First-principles data

With r2SCAN+rVV10, we obtain for CsPCl6 (R-3m) a net moment of 0.00 μB per atom.
With r2SCAN, we obtain for KBaTiTaO6 (R3m) a net moment of 0.00 μB per atom.
Calculations on KAuSe (Cmme) with r2SCAN+rVV10 yield a net moment of 0.00 μB per atom.
With r2SCAN+D4, we obtain for GeCl2 (P-3m1) a net moment of 0.00 μB per atom.
Calculations on Be7SiN6 (P31m) with r2SCAN yield a net moment of 0.00 μB per atom.
Calculations on LiInSb (F-43m) with r2SCAN yield a net moment of 0.00 μB per atom.
With r2SCAN+rVV10, we obtain for NaInH4 (Cmcm) a net moment of 0.00 μB per atom.
Calculations on Nb2GaSb3 (P-4m2) with PBEsol yield a net moment of 0.00 μB per atom.